According to GLLB-SC, rutile SnO2 (space group P42/mnm) (+0.75% biaxial strain in the (100) plane) has a theoretical minimum direct energy gap of 3.170 eV. Measurements on unstrained SnO2 (P42/mnm) find a band gap of 3.5 eV (approximate).

At the PBEsol level, Tl2YbCl4 (space group I4/mmm, No. 139) shows a theoretical minimum direct energy gap of 0.266 eV.